{"formula": "Al₂Y₆ON", "sg": "#225", "xc": "r2SCAN meta-GGA", "Fermi-level density of states [per eV per atom]": 0.48}